Within HSE06, a pair made of a Hf vacancy and Ti substituting for Hf in zircon-type HfSiO₄ (defect charge -1, electron spin 1/2, point symmetry ~C1) (remark: this charge is never the stable one) is found to have a net spin on all the Hf atoms of -0.01 electrons, a net spin on all the O atoms of 1.01 electrons, a net spin on all the Si atoms of -0.01 electrons and a net spin on all the Ti atoms of 0.00 electrons.

A pair made of Zr substituting for Hf and Lu substituting for Hf in monoclinic HfO₂ (P2₁/c) (defect charge 0, electron spin 1/2, point symmetry ~C1) was studied in r²SCAN on HSE06 geometries, where its net spin on all the Hf atoms equals -0.04 electrons, its net spin on all the Lu atoms equals 0.01 electrons, its net spin on all the O atoms equals 1.03 electrons and its net spin on all the Zr atoms equals 0.00 electrons.